PBEsol+D3 run on SnO (Pmn21), sheet, 3 layers finished: EA = 3.26 eV; vs measured: SnO (P4/nmm): electron affinity = 3.8 eV (printed film about 4 nm thick, UPS)
PBEsol run on (110) chalcopyrite CuAlS2 surface, 7.5 Å film finished: EA = 3.80 eV
r2SCAN run on (110) rock-salt BaSe surface, 6.9 Å film finished: EA = 2.21 eV; vs measured: BaSe (cubic, Fm-3m): electron affinity = 0.95 eV (298 K)
r2SCAN run on SnPt2S2Se4 (C2), sheet, 2 layers finished: EA = 4.56 eV
PBE run on (10-10) Li3YBi2 surface (P-3m1), 8.1 Å film finished: EA = 3.30 eV
r2SCAN+rVV10 run on ordered Mg0.5Zn0.5I2 (P2/m), sheet, 1 layer finished: EA = 4.05 eV
LDA run on (11-20) NaBiS2 surface (R-3m), 4.0 Å film finished: EA = 2.79 eV
PBE0@PBE run on PbCaO2 (Pmma), (100) surface, 4.9 Å film finished: EA = 1.05 eV